Calculated properties

* Na2AgBi3ZrS8 (space group C2/m): mBEEF (remark: doubtful: it includes the strain energy of another functional's geometry) energy of mixing from Ag3Bi3ZrS8 and Na3Bi3ZrS8 in the R-3m structure -0.660 meV/atom
* ZrBi3Ag2NaS8 (space group C2/m, no. 12): mBEEF (remark: doubtful: it includes the strain energy of another functional's geometry) energy of mixing from Ag3Bi3ZrS8 and Na3Bi3ZrS8 in the R-3m structure -0.152 meV/atom